DFT results

Task: estimate the RPBE result for a Pt-for-Ti substitution in TiSi (Pnma, orthorhombic) (remark: not checked against measurements).
Answer: E_f − E_f,min for Pt sites, Ti-rich limit bounded by zero native defect formation energy 4.06 eV, E_f − E_f,min for Pt sites, Si-rich limit bounded by zero native defect formation energy 0.00 eV and E_f − E_f,min for Pt sites at mid-range chemical potentials 0.86 eV

Q: What does r²SCAN give for a Pt-for-Ta substitution in TaSi₂ (P6₂22, hexagonal) (remark: not checked against measurements)?
A: The E_f − E_f,min for Pt sites, Ta-rich limit bounded by zero native defect formation energy is 3.54 eV, the E_f − E_f,min for Pt sites, Si-rich limit bounded by zero native defect formation energy is 0.00 eV and the E_f − E_f,min for Pt sites at mid-range chemical potentials is 0.42 eV.